Simulation summary

[PBE0-D3(BJ)//ωB97X-D3(BJ)] gas-phase dissociative ionization e⁻ + WCp(CO)2 → WCp(CO)⁺ + CO + 2 e⁻ (remark: not checked against measurements; a ground state's spin is unsure): thermochemical threshold at 0 K = 9.14 eV
[DFT-PBEsol] antipolar orthorhombic (Pbca) ZrO2 with Ce on 12.5% of the cation sites, with the dopants filling adjacent cation planes in turn, normal to the polar phase's c axis, stress-free, Zr28Ce4O64 cell: smallest pseudocubic lattice constant = 5.082 Å, intermediate pseudo-cubic cell parameter = 5.123 Å, longest pseudocubic axis = 5.278 Å
[ωB97M-V/C-PCM//B3LYP-D4] rupture of the Si–O linkage of Si(OH)₂F-OH by the F⁻ anion with water as solvent, 3 further explicit waters, etchant at 1 mol/L, associative path (remark: this method missed its lab check): Gibbs free energy of the reactant complex relative to the separated reactants at 25 °C = -2.6 kJ/mol, relative Gibbs energy of TS1 (Si-F formation, 25 °C, separated reactants taken as zero) = 15.9 kJ/mol, Gibbs free energy change for forming the intermediate adduct from the separated reactants at 25 °C = -5.7 kJ/mol, Gibbs free energy ΔG at 25 °C of the second transition state, in which the Si–O bond breaks and H is transferred, referenced to infinitely separated reactants = 63.6 kJ/mol, ΔG(separated reactants → product complex) at 25 °C = -4.8 kJ/mol
[transition-state theory on HSE06-D3(BJ)//r2SCAN+rVV10] SiOCH model surface of methylated a-SiO₂ (2.8 Si-CH₃/nm², 1.4 OH/nm²), reaction O-H* + HfCpCl3 → O-HfCl3* + CpH (HfCpCl3 = trichloro(cyclopentadienyl)hafnium), 1.45 nm² cell, gas at 10 Pa (remark: r2SCAN+rVV10 missed its lab check on sticking probabilities; one patch of a glass that a learned potential made; the slab may have a lower form; with estimated vibrations): log10 of net reaction events per site per second at 150 °C, disregarding competing reactions = -5.9, log10 of net reaction events per site per second at 250 °C, disregarding competing reactions = -5.2, log10 of net reaction events per site per second at 350 °C, disregarding competing reactions = -4.6, log10 of net reaction events per site per second at 450 °C, disregarding competing reactions = -4.2
[scalar-relativistic MP2] isolated neutral Cl–Hg diatomic system, lowest electronic state found, head-on collision, by centre-of-mass energy (remark: not checked against measurements): internuclear separation at closest approach for E = 1000 eV = 0.615 Å
[ωB97X-D3(BJ)] gas-phase reaction Mo(MeCp)(CO)(NO) + Si(NH2)4 → MoH(NHSi(NH2)3)(MeCp)(CO)(NO), second reactant: a molecular model of an amino group; surface modeled: silicon nitride: net atomic charge of Mo in the product from Hirshfeld population analysis = 0.49 e
[RPBE] InP (F4̄3m, No. 216), under a constant hydrostatic tension of 2 GPa, in shear on (111) along [11-2], other stresses relaxed, stress and strain counted from the hydrostatic state: Cauchy shear stress at 21% shear strain = 3.59 GPa, Cauchy shear stress at 24.5% shear strain = 3.92 GPa, Cauchy shear stress at 28% shear strain = 4.20 GPa, Cauchy shear stress at 31.5% shear strain = 4.42 GPa, Cauchy shear stress at 35% shear strain = 4.61 GPa, Cauchy shear stress at 38.5% shear strain = 4.75 GPa
[DFT-PBEsol] pseudomorphically strained Pt thin film on an adsorbate-free Ta-terminated θ-TaN(0001) substrate (remark: the same calculation in r2SCAN+rVV10 missed its lab check on wetting): film growth energy per atom for ML 1 with unstrained bulk metal as the reference (negative sign = wetting) = -1.44 eV, incremental formation energy per atom of layer 2 vs. unstrained bulk metal = 0.19 eV, incremental formation energy per atom of layer 3 vs. unstrained bulk metal = 0.31 eV, Δγ = (EML/sub − E_sub − N E_bulk)/A = -3.11 J/m2
[CCSD(T) with measured sublimation enthalpies] reaction Ru(CH2CHCH2)2(cod)(g) + 14 HCOOH(g) → Ru(s) + 28 CO(g) + 25 H2(g), cod: 1,5-cyclooctadiene: change in enthalpy on reaction, ΔH, at 298 K = 20.04 eV
[DFT-r2SCAN] InGaZnO₄:Zr (R3m, 25% substitution on the Zn site, [Zr] = 3.1×10²¹ cm⁻³), crystal with Ga and Zn in separate layers, periodic array of neutral dopants, at the undoped r2SCAN lattice (remark: not checked against measurements): average relative change in lattice parameter for an unconstrained cell = 1.658 %, eigenstrain along the c axis = 2.402 %, in-plane lattice strain (⊥ c) on relaxing the cell = 1.286 %, dopant lattice expansion coefficient β = (Δa/a)/N = 5.41 Å³, theoretical Eg(strained) − Eg(unstrained) for the dopant-induced lattice strain alone = -0.211 eV
[rev-vdW-DF2] Ir(acac) adsorbed on Ir(211), acac: acetylacetonate: nearest-neighbor distance from adsorbate Ir to surface Ir = 2.55 Å, shortest C–Ir bond length between adsorbate and surface = 2.15 Å, shortest O–Ir bond length between adsorbate and surface = 2.12 Å, longest carbon-carbon bond length in the adsorbate = 1.51 Å, Ir-O bond length of the adsorbed species = 1.96 Å, longest C–O bond in the adsorbed species = 1.36 Å
[harmonic transition-state theory on r2SCAN+rVV10//rev-vdW-DF2] dissociation of adsorbed CH₃CHCHC into adsorbed CH₂CHCHC and H on the N/Ti-terminated TiN(100) surface (remark: the same calculation in rev-vdW-DF2 missed its lab check on barriers): log10 of the forward rate constant in s⁻¹ at 200 °C = -0.2, log10 of the forward rate constant in s⁻¹ at 300 °C = 2.0, log10 of the forward rate constant in s⁻¹ at 400 °C = 3.6, log10 of the reverse rate coefficient in s⁻¹ per surface site at 300 °C, for unit coverages of the reacting species = 6.5